DFT results

crystal & theory & shortest nearest-neighbor distance across the interface [Å] & interface dipole Δ [eV] \\
\hline
P-3m1 Ag2F(01-11) on Pa-3 ZnSe2(110) & r2SCAN+rVV10 & 1.98 & -0.15 \\